Simulation summary

We ran r²SCAN on LaZnIn2 [Cmcm, no. 63] and found that its g(EF) is 0.33 per eV per atom.